{"formula": "the gas-phase dissociation SiMeF2 → SiMeF + F", "xc": "r2SCAN-D4//ωB97X-D3(BJ)", "remark": "not checked against measurements", "bond dissociation energy (BDE) at 0 K [eV]": 5.47}
{"formula": "gas-phase dissociation S(OH)(OEt) → S(OH) + OEt", "xc": "CCSD(T)//ωB97X-D3(BJ)", "remark": "not checked against measurements; a structure keeps a stray imaginary mode", "bond dissociation energy (BDE) at 0 K [eV]": 2.78}
{"formula": "the gas-phase dissociation Ir(C2H4)(CO) → Ir(CO) + C2H4", "xc": "r2SCAN-D4//ωB97X-D3(BJ)", "remark": "not checked against measurements", "bond dissociation energy (BDE) at 0 K [eV]": 1.78}
{"formula": "gas-phase dissociation MgMe(NH2) → MgMe + NH2", "xc": "PBE0-D3(BJ)//ωB97X-D3(BJ)", "remark": "not checked against measurements", "bond dissociation energy (BDE) at 0 K [eV]": 3.39}
{"formula": "gas-phase dissociation Mg(NH2)(OiPr) → Mg(OiPr) + NH2", "xc": "B2GP-PLYP-D3(BJ)//ωB97X-D3(BJ)", "remark": "not checked against measurements", "bond dissociation energy (BDE) at 0 K [eV]": 3.48}
{"formula": "vapor-phase elimination of atomic F from RuHF₂ to give RuHF", "xc": "CCSD(T)//ωB97X-D3(BJ)", "remark": "not checked against measurements; a ground state's spin is unsure", "bond dissociation energy (BDE) at 0 K [eV]": 4.79}
{"formula": "the gas-phase dissociation AgO → Ag + O", "xc": "ωB97M-V//ωB97X-D3(BJ)", "remark": "not checked against measurements", "bond dissociation energy (BDE) at 0 K [eV]": 2.10}
{"formula": "vapor-phase elimination of atomic H from CH₂OH to give HCHO", "case": "parent molecule: hydroxymethyl radical", "xc": "r2SCAN-D4//ωB97X-D3(BJ)", "remark": "not checked against measurements", "bond dissociation energy (BDE) at 0 K [eV]": 1.42}
{"formula": "gas-phase dissociation Ta(NtBu)(OH)2 → Ta(NtBu)(OH) + OH", "xc": "r2SCAN-D4//ωB97X-D3(BJ)", "remark": "not checked against measurements", "bond dissociation energy (BDE) at 0 K [eV]": 5.56}
{"formula": "the gas-phase dissociation SiCl(OSiH3) → SiCl + SiH3O", "xc": "ωB97M-V//ωB97X-D3(BJ)", "remark": "not checked against measurements", "bond dissociation energy (BDE) at 0 K [eV]": 5.52}
{"formula": "the gas-phase dissociation InHEt2 → InEt2 + H", "xc": "B2GP-PLYP-D3(BJ)//ωB97X-D3(BJ)", "remark": "not checked against measurements", "bond dissociation energy (BDE) at 0 K [eV]": 2.88}
{"formula": "gas-phase dissociation TaMeCl → TaMe + Cl", "xc": "B2GP-PLYP-D3(BJ)//ωB97X-D3(BJ)", "remark": "not checked against measurements; a ground state's spin is unsure", "bond dissociation energy (BDE) at 0 K [eV]": 4.79}
{"formula": "dissociation of gaseous HfH₃(SH) into HfH₃ and SH", "xc": "CCSD(T)//ωB97X-D3(BJ)", "remark": "not checked against measurements", "bond dissociation energy (BDE) at 0 K [eV]": 4.34}
{"formula": "vapor-phase elimination of atomic Cl from C₂HCl₃ to give CHClCCl", "case": "parent molecule: trichloroethylene", "xc": "B2GP-PLYP-D3(BJ)//ωB97X-D3(BJ)", "remark": "not checked against measurements", "bond dissociation energy (BDE) at 0 K [eV]": 3.76}
{"formula": "gas-phase dissociation BF3(NHMe2) → BF3 + HNMe2", "xc": "ωB97M-V//ωB97X-D3(BJ)", "remark": "not checked against measurements", "bond dissociation energy (BDE) at 0 K [eV]": 1.19}
{"formula": "vapor-phase elimination of atomic F from TeO₂F₂ to give TeO₂F", "xc": "ωB97M-V//ωB97X-D3(BJ)", "remark": "not checked against measurements; unsure, as CCSD(T) disagrees", "bond dissociation energy (BDE) at 0 K [eV]": 3.33}